Simulation summary

Formula  Space group  System  Method  Remark  Density of states within about 0.2 eV of the Fermi energy [states/eV per atom]
Hf4AuGaN2  P-6m2  (11-20) surface, 4.8 Å film  hybrid DFT (HSE06)  doubtful: the k-mesh, or the interpolation on it, may be too coarse  0.476